Simulation summary

[r²SCAN+rVV10 on rev-vdW-DF2 geometries] H–Si(100)-2×1 (two H per dimer, one on each Si), ordered monolayer of the alkyne C12H5F17 (Si-H* + R-C≡CH → Si-CH=CHR*, R = 1H,1H,2H,2H-perfluorodecyl) (remark: this kind of calculation missed its lab check): packing density with the lower energy per molecule (2.26 vs. 3.38) = 3.38 molecules/nm²